Ca3Y2Sb4 (C2221); r2SCAN; volumetric mass density 4.82 g/cm3; formation energy with respect to competing phases 27 meV atom⁻¹; cohesive energy (E_coh) 4.03 eV per atom
F5FeMn (C2/c); r2SCAN+U; volumetric mass density 3.71 g/cm3; formation energy with respect to competing phases 30 meV atom⁻¹
BiCa2N3Sr (Cmm2); r2SCAN; volumetric mass density 3.91 g/cm3; formation energy with respect to competing phases 69 meV atom⁻¹; cohesive energy (E_coh) 4.03 eV per atom; D(EF) 0.09 per eV per atom
BiFeInTe4 (P3m1); r2SCAN+rVV10; volumetric mass density 6.64 g/cm3; formation energy with respect to competing phases 66 meV atom⁻¹; cohesive energy (E_coh) 3.09 eV per atom
In2N3Sc2 (P-4m2); r2SCAN; volumetric mass density 5.87 g/cm3; formation energy with respect to competing phases 74 meV atom⁻¹; cohesive energy (E_coh) 5.09 eV per atom; D(EF) 0.09 per eV per atom
HfO5W (P21/c), treated as non-magnetic; r2SCAN+rVV10; volumetric mass density 8.74 g/cm3; cohesive energy (E_coh) 7.15 eV per atom
In3N2Sr2 (P21/m); r2SCAN; volumetric mass density 5.87 g/cm3; formation energy with respect to competing phases 32 meV atom⁻¹; cohesive energy (E_coh) 3.45 eV per atom; D(EF) 0.05 per eV per atom
FeNaO3 (Cmcm); r2SCAN; volumetric mass density 4.31 g/cm3; formation energy with respect to competing phases 72 meV atom⁻¹; cohesive energy (E_coh) 4.28 eV per atom
Zr3O2 (Cm); r2SCAN; volumetric mass density 6.90 g/cm3; formation energy with respect to competing phases 13 meV atom⁻¹; cohesive energy (E_coh) 6.89 eV per atom; D(EF) 0.19 per eV per atom
Al2NbTe6V (P-1); r2SCAN+rVV10; volumetric mass density 5.67 g/cm3; formation energy with respect to competing phases 25 meV atom⁻¹; cohesive energy (E_coh) 3.96 eV per atom
As5Ge3Sc (P21/m); r2SCAN+rVV10; volumetric mass density 4.83 g/cm3; formation energy with respect to competing phases 169 meV atom⁻¹; cohesive energy (E_coh) 3.76 eV per atom; D(EF) 0.12 per eV per atom
O6Tl2W (P321); r2SCAN+rVV10; volumetric mass density 9.67 g/cm3; formation energy with respect to competing phases 35 meV atom⁻¹; cohesive energy (E_coh) 4.83 eV per atom
Zn2FeScO5 (Pc); r2SCAN+U; volumetric mass density 4.97 g/cm3; formation energy with respect to competing phases 16 meV atom⁻¹
Nb2O7Sn (C2/c); r2SCAN+rVV10; volumetric mass density 5.79 g/cm3; formation energy with respect to competing phases 4 meV atom⁻¹; cohesive energy (E_coh) 6.33 eV per atom
YRhB2O6 (P21/c); r2SCAN; volumetric mass density 5.41 g/cm3; cohesive energy (E_coh) 6.41 eV per atom
Cu2GeO6Zr (C2/m); r2SCAN+U; volumetric mass density 5.16 g/cm3; formation energy with respect to competing phases 40 meV atom⁻¹
BaMo2O7 (P21/c); r2SCAN; volumetric mass density 4.82 g/cm3; formation energy with respect to competing phases 39 meV atom⁻¹; cohesive energy (E_coh) 5.76 eV per atom
SrGePN3 (Ama2); r2SCAN; volumetric mass density 4.70 g/cm3; formation energy with respect to competing phases 207 meV atom⁻¹; cohesive energy (E_coh) 4.58 eV per atom
Zn3Ge3N4 (P-3m1); r2SCAN; volumetric mass density 5.45 g/cm3; formation energy with respect to competing phases 346 meV atom⁻¹; cohesive energy (E_coh) 3.44 eV per atom; D(EF) 0.09 per eV per atom
GeOY2 (I-42d); r2SCAN; volumetric mass density 5.23 g/cm3; formation energy with respect to competing phases 305 meV atom⁻¹; cohesive energy (E_coh) 5.64 eV per atom
As3RhZn3 (R-3); r2SCAN+rVV10; volumetric mass density 7.52 g/cm3; formation energy with respect to competing phases 327 meV atom⁻¹; cohesive energy (E_coh) 2.89 eV per atom; D(EF) 0.38 per eV per atom
N2S3Cl2 (P21), no spin; r2SCAN+rVV10; volumetric mass density 2.21 g/cm3; cohesive energy (E_coh) 2.91 eV per atom
KClO3 phase II (R3m); r2SCAN; volumetric mass density 2.51 g/cm3; formation energy with respect to competing phases 112 meV atom⁻¹; cohesive energy (E_coh) 2.93 eV per atom; vs expt.: KClO3 (monoclinic, P21/m): density 2.32 g/cm³
AgAsMoS (P63mc); r2SCAN+rVV10; volumetric mass density 6.94 g/cm3; formation energy with respect to competing phases 78 meV atom⁻¹; cohesive energy (E_coh) 4.23 eV per atom
RhZrTe4 (P-3m1); r2SCAN+rVV10; volumetric mass density 7.13 g/cm3; formation energy with respect to competing phases 22 meV atom⁻¹; cohesive energy (E_coh) 4.38 eV per atom; D(EF) 0.37 per eV per atom
F7FeSe (C2); r2SCAN+U+rVV10; volumetric mass density 3.51 g/cm3; formation energy with respect to competing phases 10 meV atom⁻¹
RhTa2Zn (R-3m), treated as non-magnetic; r2SCAN; volumetric mass density 13.80 g/cm3; cohesive energy (E_coh) 5.86 eV per atom; D(EF) 0.897 per eV per atom
Eu3Hf3Sb4 (R-3m); r2SCAN; volumetric mass density 8.31 g/cm3; formation energy with respect to competing phases 275 meV atom⁻¹; cohesive energy (E_coh) 4.25 eV per atom; D(EF) 1.07 per eV per atom
Pd4Sb4TiY3 (P-43m); r2SCAN; volumetric mass density 7.45 g/cm3; formation energy with respect to competing phases 45 meV atom⁻¹; cohesive energy (E_coh) 4.68 eV per atom; D(EF) 0.33 per eV per atom
FeO3Rh (P63/mmc); r2SCAN+U; volumetric mass density 6.36 g/cm3
CrO6SrTi (P-1); r2SCAN; volumetric mass density 3.62 g/cm3; formation energy with respect to competing phases 97 meV atom⁻¹; cohesive energy (E_coh) 5.72 eV per atom
GaCl2F (C2/m); r2SCAN+rVV10; volumetric mass density 3.14 g/cm3; formation energy with respect to competing phases 101 meV atom⁻¹; cohesive energy (E_coh) 3.43 eV per atom